{"formula": "CaRuRhGe2", "sg": "I-4m2, tetragonal", "xc": "r²SCAN", "incompressibility [GPa]": 113}